Task: estimate the DFT-r2SCAN result for Ni4TaZn3 (P4/mmm, No. 123).
Answer: plasma frequency 5.13 eV, rms Fermi velocity 5.05 ×10⁵ m/s, resistivity times mean free path 10.2 ×10⁻¹⁶ Ω m², lowest plasma frequency 5.03 eV, highest plasma frequency 5.32 eV and resistivity times mean free path along best axis 10.0 ×10⁻¹⁶ Ω m²

Q: What does DFT-r2SCAN give for Ag3Mg2Sr (P6/mmm, No. 191)?
A: The plasma frequency is 6.26 eV, the rms Fermi velocity is 9.15 ×10⁵ m/s, the resistivity times mean free path is 12.2 ×10⁻¹⁶ Ω m², the lowest plasma frequency is 5.34 eV, the highest plasma frequency is 7.78 eV and the resistivity times mean free path along best axis is 8.07 ×10⁻¹⁶ Ω m².

Q: What does DFT-r2SCAN give for Ge4Hf2Ni4Zr (Immm, No. 71)?
A: The plasma frequency is 1.85 eV, the rms Fermi velocity is 2.56 ×10⁵ m/s, the resistivity times mean free path is 49.1 ×10⁻¹⁶ Ω m², the lowest plasma frequency is 1.10 eV, the highest plasma frequency is 2.38 eV and the resistivity times mean free path along best axis is 35.1 ×10⁻¹⁶ Ω m².

Task: estimate the DFT-r2SCAN result for Gd3HgIn2Mg3 (P-62m, No. 189).
Answer: plasma frequency 1.86 eV, rms Fermi velocity 2.88 ×10⁵ m/s, resistivity times mean free path 44.8 ×10⁻¹⁶ Ω m², lowest plasma frequency 1.19 eV, highest plasma frequency 2.74 eV and resistivity times mean free path along best axis 21.7 ×10⁻¹⁶ Ω m²

Q: What does DFT-r2SCAN give for LaPdPt (Cmcm, No. 63)?
A: The plasma frequency is 3.80 eV, the rms Fermi velocity is 6.10 ×10⁵ m/s, the resistivity times mean free path is 22.1 ×10⁻¹⁶ Ω m², the lowest plasma frequency is 2.85 eV, the highest plasma frequency is 4.63 eV and the resistivity times mean free path along best axis is 15.6 ×10⁻¹⁶ Ω m².

Q: What does DFT-r2SCAN give for LaCu2In2 (I4/mmm)?
A: The plasma frequency is 5.23 eV, the rms Fermi velocity is 6.46 ×10⁵ m/s, the resistivity times mean free path is 12.2 ×10⁻¹⁶ Ω m², the lowest plasma frequency is 4.26 eV, the highest plasma frequency is 5.66 eV and the resistivity times mean free path along best axis is 10.5 ×10⁻¹⁶ Ω m².

Task: estimate the DFT-r2SCAN result for In6LaRh4 (I-42m, No. 121).
Answer: plasma frequency 2.72 eV, rms Fermi velocity 3.48 ×10⁵ m/s, resistivity times mean free path 24.5 ×10⁻¹⁶ Ω m², lowest plasma frequency 2.23 eV, highest plasma frequency 2.93 eV and resistivity times mean free path along best axis 21.5 ×10⁻¹⁶ Ω m²

Q: What does DFT-r2SCAN give for In12MgSn6 (R-3, No. 148)?
A: The plasma frequency is 4.70 eV, the rms Fermi velocity is 7.02 ×10⁵ m/s, the resistivity times mean free path is 17.1 ×10⁻¹⁶ Ω m², the lowest plasma frequency is 4.58 eV, the highest plasma frequency is 4.92 eV and the resistivity times mean free path along best axis is 16.4 ×10⁻¹⁶ Ω m².

Q: What does DFT-r2SCAN give for Sc5ZrAu4 (P4/mmm)?
A: The plasma frequency is 4.04 eV, the rms Fermi velocity is 4.12 ×10⁵ m/s, the resistivity times mean free path is 13.5 ×10⁻¹⁶ Ω m², the lowest plasma frequency is 2.40 eV, the highest plasma frequency is 4.65 eV and the resistivity times mean free path along best axis is 10.6 ×10⁻¹⁶ Ω m².

Q: What does r²SCAN+rVV10 give for AgMgSn2Te4 (P2/m, No. 10)?
A: The plasma frequency is 3.10 eV, the rms Fermi velocity is 7.32 ×10⁵ m/s, the resistivity times mean free path is 39.1 ×10⁻¹⁶ Ω m², the lowest plasma frequency is 2.82 eV, the highest plasma frequency is 3.40 eV and the resistivity times mean free path along best axis is 33.6 ×10⁻¹⁶ Ω m².

Q: What does DFT-r2SCAN give for HfPdZr (P4/mmm, No. 123)?
A: The plasma frequency is 4.39 eV, the rms Fermi velocity is 5.03 ×10⁵ m/s, the resistivity times mean free path is 13.4 ×10⁻¹⁶ Ω m², the lowest plasma frequency is 3.81 eV, the highest plasma frequency is 4.66 eV and the resistivity times mean free path along best axis is 12.1 ×10⁻¹⁶ Ω m².

Q: What does DFT-r2SCAN give for AlCuSc (Imma, No. 74)?
A: The plasma frequency is 4.26 eV, the rms Fermi velocity is 3.76 ×10⁵ m/s, the resistivity times mean free path is 11.5 ×10⁻¹⁶ Ω m², the lowest plasma frequency is 4.05 eV, the highest plasma frequency is 4.61 eV and the resistivity times mean free path along best axis is 10.6 ×10⁻¹⁶ Ω m².

Q: What does DFT-r2SCAN give for Rb7Au4Br (Cm)?
A: The plasma frequency is 1.73 eV, the rms Fermi velocity is 3.00 ×10⁵ m/s, the resistivity times mean free path is 52.5 ×10⁻¹⁶ Ω m², the lowest plasma frequency is 0.89 eV, the highest plasma frequency is 2.63 eV and the resistivity times mean free path along best axis is 23.8 ×10⁻¹⁶ Ω m².

Q: What does DFT-r2SCAN give for ordered Hf0.2Zr0.8N (I4/m, No. 87)?
A: The plasma frequency is 7.65 eV, the rms Fermi velocity is 9.15 ×10⁵ m/s, the resistivity times mean free path is 8.14 ×10⁻¹⁶ Ω m², the lowest plasma frequency is 7.22 eV, the highest plasma frequency is 8.46 eV and the resistivity times mean free path along best axis is 6.95 ×10⁻¹⁶ Ω m².

Task: estimate the r²SCAN+rVV10 result for CrGeTe3Tl (P2_1/m, No. 11).
Answer: plasma frequency 0.50 eV, rms Fermi velocity 2.37 ×10⁵ m/s, resistivity times mean free path 503 ×10⁻¹⁶ Ω m², lowest plasma frequency 0.41 eV, highest plasma frequency 0.59 eV and resistivity times mean free path along best axis 396 ×10⁻¹⁶ Ω m²

Q: What does DFT-r2SCAN give for Ga2Pt2Sr (P4/nmm, No. 129)?
A: The plasma frequency is 4.80 eV, the rms Fermi velocity is 6.16 ×10⁵ m/s, the resistivity times mean free path is 13.9 ×10⁻¹⁶ Ω m², the lowest plasma frequency is 3.20 eV, the highest plasma frequency is 5.42 eV and the resistivity times mean free path along best axis is 10.7 ×10⁻¹⁶ Ω m².